Simulation summary

GePRu2Y in I4mm by DFT (PBEsol) → N(E) within ~0.2 eV of E_F 0.347 states/eV per atom, polycrystalline shear modulus in the Voigt-Reuss-Hill approximation 91.97 GPa, VRH Young's modulus 233.3 GPa, elastic modulus C11 299.1 GPa, elastic modulus C12 125.0 GPa, elastic modulus C13 103.0 GPa
HgW8 in I4/mmm, uniaxial strain ∥ [001]: +3.6%, transverse dimensions constant by r2SCAN meta-GGA (remark: without LO-TO splitting) → ω_max(Γ) 205 1/cm
Ga2Te3 in I41md, ε_biax = +1.5% in the (001) plane by HISS → calculated direct gap E_g,dir 2.143 eV
wurtzite CdSe, ε_biax = -0.5% in the (0001) plane by Stillinger-Weber (force field) → total energy per atom referenced to zero strain 0.502 meV atom⁻¹, average in-plane stress (tensile positive) -0.579 GPa